Calculated properties

r2SCAN with HSE06 band edges run on InAl7N8 (space group Cm), Sb on In's site, an ordered alloy, with the pure elements as reservoirs (remark: not checked against measurements) finished: defect formation energy at mid-gap = 1.74 eV, favored charge state for the Fermi level at the gap center = 2 e